DFT results

MgIr3In2 (P4/mmm) by r2SCAN → colour CIELAB (L*) 77, colour CIELAB (a*) 0.00, colour CIELAB (b*) 6, colour CIELAB (C*) 6